First-principles data

Within r2SCAN meta-GGA, antimony replacing silicon at the Shockley partial of 90° character in cubic Si (silicon) (space group Fd-3m) (Burgers vector 1/6⟨112⟩, line along ⟨110⟩, glide plane (111), core structure: glide set, with the single-period reconstruction, one defect per 15.4 Å of line) (remark: this method missed its lab check) is found to have a segregation energy to the dislocation for charge state +1, sign chosen so that positive means attraction of 0.30 eV.